Simulation summary

Q: What does LDA on r2SCAN+rVV10 geometries give for a free-standing (001) film of 6 cation layers cut from polar orthorhombic (Pca21) ZrO2 (polar axis c, 1×2 cell, with 2 × (OH⁻ added on the positive face and H⁺ added on the negative face), doped with 1 Ta for Zr and 1 N for O per 53 Å² cell, dopants in the outermost cation layer at the polarization's positive face) (remark: the same calculation in r2SCAN+rVV10 missed its lab check; includes a lasting rearrangement of the host)?
A: The energy of segregation from the centre of the film (negative if favourable) is -1.083 eV per Ta.